Computed values

With DFT-PBEsol, we obtain for polar orthorhombic (Pca21) Hf0.5Zr0.5O2 with Ca on 3.12% of the cation sites and compensating vacancies on 1.56% of the O sites ((001) film at -2% biaxial strain, one quasi-random Zr16Hf15CaO63 cell, uniform polarization reversal with the polar and spacer layers swapping roles) (remark: not checked against measurements) a ΔEsw (switching barrier) of 55.9 meV per formula unit, an energy of the polarization-reversed state with respect to the starting state, for a fixed dopant arrangement of 23.3 meV per formula unit and a ½ΔP on switching, c-axis component of 55.5 μC/cm².
Calculations on dicarbonyl(cyclopentadienyl)(ethyl)ruthenium adsorbed on a full inhibitor layer of (dimethylamino)trimethylsilane (bound by SiMe3(NMe2) + H* → SiC3H9* + C2H7N; 2.8 per nm²), less one molecule per cell, on amorphous SiO2 with 4.1×10¹⁴ OH/cm² (surface cell area 1.45 nm²) with ωB97M-V//r²SCAN+rVV10 (remark: not checked against measurements; one patch of a glass that a learned potential made; the slab has a lower form) yield an energy change on adsorption of the intact molecule (negative if bound) of -0.77 eV.